First-principles data

Within HSE, the (11-20) facet of hexagonal W₂MoCrN₄ (space group P-6m2) (7.0 Å slab) is found to have a work function of 4.39 eV. tetragonal HfNi₄Ga₃ (space group P4/mmm) was studied in r²SCAN, where its density of states within about 0.4 eV of the Fermi level equals 0.498 states/eV per atom.